Computed values

Task: estimate the B3LYP-D4/C-PCM with no outer waters result for [Pb(H2O)6]²⁺ in aqueous solution (distorted pentagonal pyramidal, singlet).
Answer: highest harmonic frequency 3839 cm⁻¹

Task: estimate the transition-state theory on PBE0-D3(BJ) result for the gas-phase reaction In(OiPr)3 → InH(OiPr)2 + Me2CO (remark: not checked against measurements).
Answer: log10 of the high-pressure-limit unimolecular rate constant k∞ in s⁻¹ at 200 °C 1.0, log10 of the high-pressure-limit unimolecular rate constant k∞ in s⁻¹ at 300 °C 3.4 and log10 of the high-pressure-limit unimolecular rate constant k∞ in s⁻¹ at 400 °C 5.1

Q: What does PBEsol + defect scattering theory give for a Ni-on-Al antisite (NiAl) in Ni2Al3 (space group No. 164) (the 2d Al site) (remark: not checked against measurements)?
A: The direction-averaged residual resistivity per atomic percent in the dilute limit is 19.0 μΩ cm per at.%.

Task: estimate the harmonic transition-state theory on RPBE//rev-vdW-DF2 result for the reaction TiF4* + AlCl2* → AlCl2F* + TiF3* on Al-terminated γ-TiAl(110).
Answer: lg(k_f/s⁻¹) at 200 °C, site-normalised, unit coverages 6.5, lg(k_f/s⁻¹) at 300 °C, site-normalised, unit coverages 7.6 and lg(k_f/s⁻¹) at 400 °C, site-normalised, unit coverages 8.4

Q: What does rev-vdW-DF2 give for MoHO2Cl on the (110) surface of molybdenum?
A: The total net Bader charge summed over the adsorbate atoms is -2.14 e, the work-function difference between the surface with and without the adsorbate, one adsorbate per 1.12 nm² is 0.48 eV and the ω_max of the adsorbate (harmonic) is 1133 cm⁻¹.

Task: estimate the ωB97X-D3(BJ) result for gaseous Rh(CO)3(NO)⁺ (doublet, cation of: tricarbonyl(nitrosyl)rhodium).
Answer: widest C–Rh–N angle 177 degrees

Task: estimate the CCSD(T)//PBE0-D3(BJ) result for the gas-phase reaction BH3(NCMe) → BH3 + MeCN (NCMe: acetonitrile).
Answer: bond-breaking enthalpy at 298 K 76.9 kJ/mol

Q: What does PBE0-D3(BJ)//ωB97X-D3(BJ) give for gaseous Ir(hfac)(C2H4) (name: (ethylene)(hexafluoroacetylacetonato)iridium) (remark: not checked against measurements)?
A: The VIE is 7.77 eV, the adiabatic ionization potential is 7.68 eV, the VEA is 1.48 eV, the adiabatic electron affinity E_ea is 2.04 eV and the VDE of the anion is 2.38 eV.